DFT results

crystal; symmetry; method; result
Tb3NTe3; P2_1/c; r2SCAN+rVV10; "minimum Tb–N interatomic distance 2.21 Å; minimum Tb–Te interatomic distance 3.01 Å"
LiSrPd; P4/nmm; DFT-r2SCAN; "minimum Li–Pd interatomic distance 2.76 Å; minimum Sr–Pd interatomic distance 3.14 Å"
FeCoRhPt; I-4m2; DFT-r2SCAN; "minimum Co–Rh interatomic distance 2.63 Å; minimum Fe–Pt interatomic distance 2.63 Å; minimum Fe–Rh interatomic distance 2.63 Å"
Sr3AsP; C2/c; r2SCAN+rVV10; "minimum Sr–P interatomic distance 2.97 Å; minimum Sr–As interatomic distance 3.04 Å"
CoMnS2; P-4m2; r2SCAN+rVV10; "minimum Co–S interatomic distance 2.33 Å; minimum Mn–S interatomic distance 2.33 Å"
Mn2Co2GeSi; Pmc2_1; DFT-r2SCAN; "minimum Co–Si interatomic distance 2.24 Å; minimum Co–Ge interatomic distance 2.30 Å; minimum Mn–Si interatomic distance 2.56 Å"
V5W5Si6; Amm2; DFT-r2SCAN; "minimum V–V interatomic distance 2.41 Å; minimum V–Si interatomic distance 2.48 Å; minimum W–Si interatomic distance 2.51 Å"
K2SrPbCl6; P21/c; r2SCAN+rVV10; "minimum Sr–Cl interatomic distance 2.86 Å; minimum Pb–Cl interatomic distance 2.87 Å; minimum K–Cl interatomic distance 3.09 Å"